Calculated properties

r²SCAN+rVV10 predicts that Ba4Zn3Bi8 (P-4m2) has a computed VBM–CBM gap of 0.00 eV. r²SCAN+U predicts that KCuCO3F (Pmc2_1, orthorhombic) has a computed VBM–CBM gap of 1.96 eV. r2SCAN gives intermetallic CoRh2Al4 (P4/mmm, tetragonal) a computed VBM–CBM gap of 0.00 eV. HSE06 gives NaAcOCl2 (P4/nmm) a computed VBM–CBM gap of 5.88 eV. HSE06 predicts that Ba3NBr3 (C2/m) has a computed VBM–CBM gap of 2.52 eV. HSE06 predicts that CrN2H6F3 (C2/m, monoclinic) has a computed VBM–CBM gap of 5.32 eV. r²SCAN+rVV10 predicts that V3Se4S2 (P-6m2, hexagonal) has a computed VBM–CBM gap of 0.00 eV. r2SCAN gives Ti5MnSn3 (P63/mcm) a computed VBM–CBM gap of 0.00 eV. HSE06 gives NaLi2C2O6 (P-1, triclinic) a computed VBM–CBM gap of 0.00 eV. HSE06 gives rhombohedral boron carbide a computed VBM–CBM gap of 2.53 eV. In the lab, it shows a band gap of 2.09 eV (boron carbide, exact stoichiometry not stated; later revised value). HSE06 predicts that K2BaCeBr8 (Pmmm) has a computed VBM–CBM gap of 1.08 eV. r2SCAN predicts that intermetallic Mo3OsBe8 (P3m1, trigonal) has a computed VBM–CBM gap of 0.00 eV. HSE06 gives BaPF (Cmcm) a computed VBM–CBM gap of 0.00 eV. r²SCAN+U+rVV10 predicts that Cs3Fe2Br9 (P63/mmc) has a computed VBM–CBM gap of 1.84 eV. HSE06 gives Rb3V2Cl9 (rubidium vanadium chloride) (P6_3/mmc, hexagonal) a computed VBM–CBM gap of 2.34 eV. HSE06 gives ZnSrAsH (P3m1, trigonal) a computed VBM–CBM gap of 2.07 eV. HSE06 gives SnTeSe (Pnma, orthorhombic) a computed VBM–CBM gap of 0.00 eV. r2SCAN predicts that intermetallic V12NiGa3 (Pmmm, orthorhombic) has a computed VBM–CBM gap of 0.00 eV. HSE06 gives GaMo4Se8 (R3m) a computed VBM–CBM gap of 1.04 eV. r2SCAN gives intermetallic Fe15ZnAl4 (P4/mmm, tetragonal) a computed VBM–CBM gap of 0.00 eV. r2SCAN predicts that intermetallic BaCaMgAu2 (I-4m2, tetragonal) has a computed VBM–CBM gap of 0.00 eV. HSE06 gives AgCoCrF6 (silver cobalt chromium fluoride) (P-31c, trigonal) a computed VBM–CBM gap of 4.71 eV. HSE06 gives Cu3Se2F2 (P2_1/c, monoclinic) a computed VBM–CBM gap of 0.73 eV. HSE06 predicts that Sb3O7F (Cmmm) has a computed VBM–CBM gap of 1.10 eV.